| Compound | System | Theory | Remark | Depth of the projectile (at 10.5 fs) [Å] |
|---|---|---|---|---|
| clean (110) surface of tungsten | one impact of a neutral 5 eV H atom, perpendicular incidence, nominal impact point 0.1 Å from the topmost W, incidence axis 0.10 Å from W in the top layer and 1.48 Å from W 2.1 Å below that layer, Ts = 0 K, depth zero at the host's topmost atom and increasing into the bulk | r2SCAN molecular dynamics | one trajectory, not a mean; leaves out the loss to the electrons, which may be larger | -2.48 |